PBEsol ΔSCF on HSE06 geometries run on Si4O5N2 on Si(001), Si atom (bonded to 1 F at 1.60 Å and 3 Si at 2.32 to 2.34 Å; bonded to the added F; 1.1 Å into the Si from the interface) at a Si dangling bond (backed by three Si, a model of the Pb1 centre) with added F (charge 0; 0.4 Å into the Si from the interface) in a stack (remark: atoms' shifts narrowly missed their lab check; one small model of the interface; the frozen core made Si's shifts 12% too large in test molecules) finished: ΔEB(Si 2p) referenced to the mean EB inside the Si without the defect = 0.86 eV, Si 2p binding energy shift due to initial-state effects, relative to the line averaged over the silicon interior before the defect is introduced = 0.40 eV, Si 2p BE shift due to core-hole screening, relative to the mean line inside the Si in the absence of the defect = 0.46 eV
HSE06 ΔSCF run on a-SiO₂/a-InGaZnO₄ stack, Si atom (bonded to 1 F at 1.57 Å and 3 O at 1.60 to 1.61 Å; bonded to the added F; 5.6 Å into the amorphous SiO2 from the other interface) at an O vacancy with added F (charge +1; 5.7 Å into the amorphous SiO2 from the interface) in a stack (remark: atoms' shifts narrowly missed their lab check; one small model of the interface; the frozen core made Si's shifts 12% too large in test molecules) finished: Si 2p binding energy shift with respect to the same atom without the defect = 0.51 eV
HSE06 ΔSCF run on HfO₂-on-SiO₂ dielectric stack on the (001) surface of silicon, Si atom (bonded to 4 Si at 2.36 to 2.39 Å; 5.6 Å from the defect's centre; 1.8 Å into the Si from the Si/SiO2 interface at the channel's upper face) at interstitial H (charge -1; 1.4 Å into the amorphous SiO2 from the Si/SiO2 interface at the channel's upper face) in a stack (remark: atoms' shifts narrowly missed their lab check; one small model of the interface; the frozen core made Si's shifts 12% too large in test molecules) finished: ΔEB(Si 2p) referenced to the mean EB inside the Si without the defect = -0.36 eV
HSE06 ΔSCF run on a-Al₂O₃/a-SiO₂ stack, Si atom (bonded to 1 H at 1.48 Å and 4 O at 1.70 to 1.78 Å; bonded to the added H; 4.1 Å into the amorphous SiO2 from the interface) at interstitial H (charge -1; 4.5 Å into the amorphous SiO2 from the interface) in a stack (remark: atoms' shifts narrowly missed their lab check; one small model of the interface; the frozen core made Si's shifts 12% too large in test molecules) finished: EB − ⟨EB⟩ for Si 2p (average taken inside the amorphous SiO₂ without the defect) = -2.45 eV